First-principles data

compound; symmetry; functional; result; lab value
SnGeSi₄; #20; GLLB-SC; conduction-band effective mass 0.28 mₑ; -
L12 Ni₃Mn; -; DFT-PBEsol; "cell parameter a 3.504 Å; density 8.920 g cm⁻³; average nearest-neighbor distance 2.477 Å; shortest interatomic contact 2.477 Å"; a = 3.59 Å (L1_2)